## MgZnSe₂ (space group P3m1)
r2SCAN meta-GGA results
direction-averaged lattice contribution to the thermal conductivity at 300 K: 14.10 W/(m K)
lattice contribution to the thermal conductivity normal to the c axis at 300 K: 15.02 W/(m K)
c-axis phonon thermal conductivity κph at T = 300 K: 12.27 W/(m K)
isotopically pure lattice thermal conductivity κ_pure at 300 K, averaged over x, y and z: 15.11 W/(m K)

## BaSrZnTeO6 (space group F-43m)
HSE06 hybrid DFT results
lowest zone-center optical phonon frequency (negative if imaginary): -72.44 1/cm

## Sr2Cu2CdO2Se2 (space group I4/mmm), on the lattice of Sr2Cu2ZnO2Se2
HSE06 hybrid DFT results
remark: doubtful
computed Eg: 0.76 eV

## Mg₂AgAlS₄ (space group I-42m)
PET-OMAD-S (machine-learned potential) results
volume: 21.6 Å³ per atom